Computed values

With r²SCAN, we obtain for antifluorite Li2O ([001]–[110] shear strain: +4.5%) a static dielectric constant κ of 7.0. As measured, unstrained Li2O (Fm-3m) has a static permittivity of 8.1 (single crystal, 298 K).
With MS-PBEl, we obtain for RbCaBr3 (Pm-3m, cubic) a calculated minimum direct band gap of 5.240 eV.
With rSCAN, we obtain for Mg2SiGeO6 (C2/m) a m_e* of 0.38 m₀.
With HSEsol+SOC, we obtain for LiYTe2 (I41/amd, tetragonal) a compression modulus of 42 GPa.
With r²SCAN, we obtain for MgHfSiO5 (Cc, monoclinic) a minimum optical phonon frequency ω_min at the Γ point (imaginary modes negative) of 91.79 cm-1, an average high-frequency dielectric constant of 3.180 and a zero-frequency electronic refractive index (directional average) of 1.783.
With LAK, we obtain for BaMoAsO6 (P312, trigonal) a total magnetic moment per atom of 0.11 μB/atom.
With SCAN+rVV10, we obtain for KNaS (Pnma, orthorhombic) (remark: doubtful: it includes the strain energy of another functional's geometry) a formation energy per atom of -1.05 eV/atom.
With HSE, we obtain for KCa2InBr6 (R3, rhombohedral) a calculated minimum direct band gap of 4.336 eV.
Calculations on Cd6Se3Te2S (P31m, trigonal) with HSE yield a formation energy per atom of -0.70 eV/atom.
With SevenNet-l3i5 (machine-learned potential), we obtain for Fe3CoMn2 (P4/mmm, tetragonal) (remark: without LO-TO splitting) a highest optical phonon frequency at Γ of 398 cm-1.
With r2SCAN+D3(BJ), we obtain for InGaS2 (R3m) (-1% uniaxial strain along [0001]) (remark: without LO-TO splitting) a highest optical phonon frequency at Γ of 340 cm-1.
With PET-OMAD-S (machine-learned potential), we obtain for Lu2S2Te (Immm, orthorhombic) a minimum optical phonon frequency ω_min at the Γ point (imaginary modes negative) of 32.18 cm-1, a mean phonon thermal conductivity κ_ph at a temperature of 300 K of 1.776 W/(m·K) and an average κ_L at 300 K (isotopically pure) of 1.784 W/(m·K).
Calculations on Ta3Tl (P4/mmm, tetragonal) (at a pressure of 4.5 GPa) with r²SCAN yield an a-axis lattice constant of 3.425 Å, a lattice constant c of 6.298 Å, a density of 16.80 g/cm^3, an average nearest-neighbor distance of 2.858 Å, a min. Tl–1NN distance of 2.956 Å and a longest Tl–neighbour distance in the first coordination sphere of 3.425 Å.
Calculations on CuGe2Bi3 (Imm2, orthorhombic) with GGA-PBEsol yield a compression modulus of 48 GPa.
Calculations on Nb4B2SnTe (P-6m2, hexagonal) (-1.2% uniaxial deformation along [11-20]) with MACE-MPA-0 (machine-learned potential) yield a minimum optical phonon frequency ω_min at the Γ point (imaginary modes negative) of 74.30 cm-1.
With rVV10, we obtain for MnCo3Ga4 (P4/mmm, tetragonal) a total magnetic moment per atom of 0.30 μB/atom.